DFT-r2SCAN run on La₂Lu₂SiGeO in Cmcm finished: volume = 23.2 Å³ per atom
MACE-MPA-0 (machine-learned potential) run on YCo2NiGa4 in R-3m, -1% uniaxial strain along [0001] finished: volume = 15.1 Å³ per atom